With r2SCAN, we obtain for Ca1 La3 Na1 O6 in R-3c, rhombohedral a density of 5.70 g/cm³ and a cohesive energy of 6.16 eV/atom.

Calculations on O8 Ti4 V1 in P1, triclinic with r²SCAN+U yield a density of 4.12 g/cm³ and an energy above competing phases of 152 meV/atom.

Calculations on Li4 Mo1 O5 in P-1, triclinic with r²SCAN+U yield a density of 3.85 g/cm³ and an energy above competing phases of 11 meV/atom.

With r2SCAN, we obtain for calcium tungstate in P2/c, monoclinic a density of 6.25 g/cm³, an energy above competing phases of 29 meV/atom and a cohesive energy of 6.40 eV/atom. Experiment gives CaWO4 (I41/a) a density of 6.12 g/cm³ (293 K).